Simulation summary

atomic Cl adsorbed on amorphous SiO2 with 4.1 Si-CH3 per nm², coverage 0.69 per nm², reacted: on 1 Si, CH3 came loose from the slab, and in the surface 1 Si-C bond opened | rev-vdW-DF2//r2SCAN+rVV10 (remark: not checked against measurements; one small patch, and a learned potential made the glass; other products may be lower) | energy of reactive adsorption from the gas phase, negative for exothermic adsorption: -1.09 eV